Computed values

molybdenum in Im-3m, cubic, [111] tensile test at a constant confining pressure of 4 GPa, other stresses relaxed, stress and strain measured from the hydrostatically compressed state by DFT-r2SCAN -> bond length d of the most stretched Mo–Mo pair at a tensile strain of 0% 2.716 angstrom, bond length d of the most stretched Mo–Mo pair at a tensile strain of 1% 2.743 angstrom, bond length d of the most stretched Mo–Mo pair at a tensile strain of 2.5% 2.784 angstrom, bond length d of the most stretched Mo–Mo pair at a tensile strain of 5% 2.852 angstrom, bond length d of the most stretched Mo–Mo pair at a tensile strain of 7.5% 2.920 angstrom, bond length d of the most stretched Mo–Mo pair at a tensile strain of 10% 2.988 angstrom